{"compound": "Zr2Ge", "space_group": "I4/mcm", "system": "interstitial O", "method": "PBEsol", "single-atom oxygen binding energy in the host [eV]": 4.27, "relaxation volume Ω_rel of an interstitial oxygen atom [Å3]": 8.7, "net cell magnetic moment change ΔM for one added O atom [μ_B]": 0.00}
{"compound": "Ba1 Fe8 O24 Sr11", "space_group": "P4mm", "system": "native oxygen interstitial", "method": "r2SCAN+U", "remark": "may include the filling of a band", "single-atom oxygen binding energy in the host [eV]": 0.35}
{"compound": "Hf5GaGe3", "space_group": "P63/mcm", "system": "interstitial O", "method": "r2SCAN", "single-atom oxygen binding energy in the host [eV]": 2.36, "relaxation volume Ω_rel of an interstitial oxygen atom [Å3]": 13.5, "net cell magnetic moment change ΔM for one added O atom [μ_B]": 0.00}
{"compound": "Al1 Sb3 Ti5", "space_group": "P63/mcm", "system": "oxygen interstitial", "method": "r2SCAN", "single-atom oxygen binding energy in the host [eV]": 2.27, "relaxation volume Ω_rel of an interstitial oxygen atom [Å3]": 15.4, "net cell magnetic moment change ΔM for one added O atom [μ_B]": 0.00}
{"compound": "Ba4 Cu5 O14 Pm2 Ta1", "space_group": "P4/mbm", "system": "native oxygen interstitial", "method": "r2SCAN", "remark": "4f moments left out", "single-atom oxygen binding energy in the host [eV]": 1.16, "relaxation volume Ω_rel of an interstitial oxygen atom [Å3]": -0.1, "net cell magnetic moment change ΔM for one added O atom [μ_B]": 0.00, "magnitude of the volume change on inserting one O atom [Å3]": 0.1}
{"compound": "Zr6Ge2Si", "space_group": "P-62m", "system": "interstitial O", "method": "r2SCAN", "single-atom oxygen binding energy in the host [eV]": 4.37, "relaxation volume Ω_rel of an interstitial oxygen atom [Å3]": 6.6, "net cell magnetic moment change ΔM for one added O atom [μ_B]": 0.00}
{"compound": "B4 Ti3", "space_group": "Immm", "system": "oxygen interstitial", "method": "r2SCAN", "single-atom oxygen binding energy in the host [eV]": 2.43, "relaxation volume Ω_rel of an interstitial oxygen atom [Å3]": 6.8, "net cell magnetic moment change ΔM for one added O atom [μ_B]": 0.00}
{"compound": "Cs5SbO5", "space_group": "Pna21", "system": "interstitial O", "method": "r2SCAN", "single-atom oxygen binding energy in the host [eV]": 1.19, "relaxation volume Ω_rel of an interstitial oxygen atom [Å3]": 32.4, "net cell magnetic moment change ΔM for one added O atom [μ_B]": 0.00}
{"compound": "K24 Mo11 O45", "space_group": "Pm", "system": "native oxygen interstitial", "method": "r2SCAN", "single-atom oxygen binding energy in the host [eV]": 1.11, "relaxation volume Ω_rel of an interstitial oxygen atom [Å3]": 0.1, "net cell magnetic moment change ΔM for one added O atom [μ_B]": 0.00}
{"compound": "Pt1 Zr3", "space_group": "Pm-3n", "system": "oxygen interstitial", "method": "r2SCAN", "single-atom oxygen binding energy in the host [eV]": 4.61, "relaxation volume Ω_rel of an interstitial oxygen atom [Å3]": 12.5, "net cell magnetic moment change ΔM for one added O atom [μ_B]": 0.00}
{"compound": "B1 Si2 Zr6", "space_group": "P-62m", "system": "oxygen interstitial", "method": "r2SCAN", "single-atom oxygen binding energy in the host [eV]": 4.40, "relaxation volume Ω_rel of an interstitial oxygen atom [Å3]": 8.3, "net cell magnetic moment change ΔM for one added O atom [μ_B]": 0.00}
{"compound": "Cs16 O29 W7", "space_group": "Pm", "system": "native oxygen interstitial", "method": "r2SCAN", "single-atom oxygen binding energy in the host [eV]": 1.22, "relaxation volume Ω_rel of an interstitial oxygen atom [Å3]": 4.3, "net cell magnetic moment change ΔM for one added O atom [μ_B]": 0.00}